Calculated properties

* Al3InSb2As2 (Cmm2): HSE06+D3(BJ) (remark: doubtful: it includes the strain energy of another functional's geometry) E_mix (ref. Al3InSb4 and Al3InAs4, both P-43m) 32.00 meV per atom